DFT results

Co$_{4}$Ag$_{5}$Cu$_{3}$ in P3m1, Au replacing Ag (site 5 of 5), 20% Au
functional: LDA
DOS within ~0.4 eV of E$_{F}$: 0.764 states/eV per atom
spin polarization P close to the Fermi level: -55.76 %
total spin magnetic moment of the cell: 6.611 Bohr magnetons
largest single-site spin moment (m$_{max}$): 1.742 Bohr magnetons